First-principles data

Task: estimate the MACE-MPA-0 (machine-learned potential) result for Ta3TiC4 (Pm-3m).
Answer: heat of formation -0.75 eV per atom